{"compound": "ScGaO3", "space_group": "Pnma", "system": "(001) surface, 10.0 Å film", "method": "DFT-r2SCAN", "electron affinity [eV]": 3.23}
{"compound": "Ga2AlAs3", "space_group": "P3m1", "system": "(11-20) surface, 10.2 Å film", "method": "PBE+D3(BJ)", "electron affinity [eV]": 4.22}